{"compound": "rutile (titania)", "system": "Mg_Ti-Al_Ti pair, charge -3, atom: Mg with 6 O at 2.03 to 2.07 Å, part of the defect", "method": "r2SCAN ΔSCF", "remark": "such values missed their lab check, which had only other elements; the frozen core may make Mg's shifts 10 to 20% too large", "Mg 2p BE shift referenced to the magnesium-on-titanium defect with charge -2 [eV]": -0.02, "initial-state contribution to the Mg 2p core-level shift relative to substitutional Mg on the Ti site in charge state -2 [eV]": -0.03, "final-state relaxation contribution to the Mg 2p BE shift (reference: Mg on the Ti sublattice at charge -2) [eV]": 0.01}
{"compound": "substitutional Zn on the Al sublattice at the Σ5 (310)/[001] STGB in θ-CuAl2", "system": "solute on the Al site 2.2 Å away from the interface plane, boundary area of 0.91 nm² per solute atom", "method": "r2SCAN", "remark": "not checked against measurements", "bulk-to-segregation-site energy difference for the solute, substitutional in bulk CuAl2 as reference (negative = exothermic segregation) [eV]": -0.06}
{"compound": "gaseous Mo(MeCp)(CO)2", "system": "name: dicarbonyl(methylcyclopentadienyl)molybdenum", "method": "binary-encounter-Bethe (BEB) theory on G0W0 levels//ωB97X-D3(BJ)", "remark": "not checked against measurements", "Maxwell-averaged electron ionisation rate coefficient ⟨σv⟩ at Te = 2 eV [m³/s]": 1.9e-15, "Maxwell-averaged electron ionisation rate coefficient ⟨σv⟩ at Te = 3 eV [m³/s]": 9.9e-15, "Maxwell-averaged electron ionisation rate coefficient ⟨σv⟩ at Te = 5 eV [m³/s]": 4.8e-14, "Maxwell-averaged electron ionisation rate coefficient ⟨σv⟩ at Te = 10 eV [m³/s]": 2.1e-13}
{"compound": "the second transition state in the aqueous cleavage of the Zr-O bond of ZrF3-OSi(OH)3 (a cluster model of a silicate of Zr) by HCl", "system": "3 further explicit waters, etchant at 1 mol/L, its parts already together, a path on which the metal first binds the new group; at this point: H transfer", "method": "B3LYP-D4/C-PCM", "Zr–O_LG distance (LG: leaving group) [angstrom]": 2.181, "absolute value of the imaginary frequency [cm⁻¹]": 437}